According to r²SCAN, a (11-21)-oriented Mo3BaN6 surface (P-62m) (remark: perhaps lowered by a distortion) has a surface energy of 0.51 J/m².
At the r²SCAN level, AlScPbS4 (P21) shows a density of 4.19 g/cm³, an energy above competing phases of 96 meV/atom and a cohesive energy of 4.53 eV/atom.
According to r²SCAN, BaGd7Sc7HfO16 (Cm) has a density of 5.77 g/cm³, an energy above competing phases of 166 meV/atom and a cohesive energy of 6.45 eV/atom.
At the r2SCAN+rVV10 level, Cs5LiY6Se12 (P321) shows a density of 4.72 g/cm³, an energy above competing phases of 19 meV/atom and a cohesive energy of 4.68 eV/atom.
According to r²SCAN, Ti14Ba3N21 (P3) has a formation energy of -1.60 eV per atom.
According to r²SCAN, MnN (P63/mmc) has a density of 5.33 g/cm³, an energy above competing phases of 11 meV/atom, a cohesive energy of 4.58 eV/atom and a states at Fermi level of 0.26 per eV per atom.
According to r2SCAN+U, a (012)-oriented CuLa3O6 surface (P2/m) has a surface energy of 0.99 J/m².
According to r²SCAN, a (100)-oriented cubic spinel Zn2GeO4 surface (remark: may be polar) has a surface energy of 1.82 J/m².